amorphous indium gallium oxide with an atomic In:Ga ratio of 1:2, O atom (of a hydroxyl; neighbours Ga at 1.92 Å (which has 5 O), In at 2.10 Å (5 O); H at 0.971 Å; 0.97 Å from the defect) at interstitial H (charge +1; as a hydroxyl; nearest metals Ga at 2.4 Å, In at 2.6 Å, Ga at 3.1 Å, Ga at 3.2 Å and In at 3.2 Å), broadening of 1 eV, energy axis shifted so the ZnO peak matches experiment; r2SCAN with half a core hole (remark: not checked against measurements; a learned potential made the glass; includes a lasting rearrangement of the glass); peak cross-section of the O K-edge absorption (1st of 2 peaks): 1.58 Mb; peak cross-section of the O K-edge absorption (2nd of 2 peaks): 0.46 Mb
amorphous gallium zinc oxide with an atomic Ga:Zn ratio of 5:1, O atom (neighbours Ga at 1.90 Å (which has 6 O), Ga at 1.92 Å (5 O), Zn at 2.09 Å (4 O), Ga at 2.13 Å (6 O)), undefected host, quenched structure no. 7, broadening width 1 eV, energies corrected to reproduce the experimental peak in ZnO; r2SCAN with a full core hole (remark: not checked against measurements; a learned potential made the glass); peak cross-section of the O K-edge absorption (1st of 2 peaks): 1.39 Mb; peak cross-section of the O K-edge absorption (2nd of 2 peaks): 0.83 Mb